DFT results

* VAl2O5 (C2/c): r2SCAN+U maximum local magnetic moment 0.80 μ_B, saturation magnetization 0.00 T, ferromagnetic stabilization energy relative to the lowest competing magnetic order -2 meV per magnetic atom
* CuSrF4 (I4/mcm): r2SCAN maximum local magnetic moment 0.76 μ_B, saturation magnetization 0.00 T, ferromagnetic stabilization energy relative to the lowest competing magnetic order -1 meV per magnetic atom